Calculated properties

Calculations on the insertion reaction CoCl2 + SiCl2 → Co(SiCl3)Cl in the gas phase with ωB97X-D3(BJ) (remark: a ground state's spin is unsure) yield a Hirshfeld charge on the Co in the product of 0.47 e and a Hirshfeld charge on the Si in the product of 0.18 e.